Relaxed structures from a DFT study of the gas-phase ligand exchange ReF6 + BH3 → ReHF5 + BH2F

They can include metastable forms and fragments. Learned potentials proposed many of the starting structures.

An intermediate (1 B, 6 F, 3 H and 1 Re atoms, doublet), relaxed in ωB97X-D3(BJ):
11
pbc="F F F"
Re 0.419 0.715 0.302
F -0.448 2.21 -0.292
F -0.723 0.653 1.749
F -1.224 0.084 -0.864
F 1.397 0.688 -1.262
F 1.688 -0.31 1.183
F 1.515 1.98 1.09
B -0.876 -1.31 -0.63
H -0.373 -1.832 -1.578
H 0.222 -1.031 0.143
H -1.596 -1.845 0.158
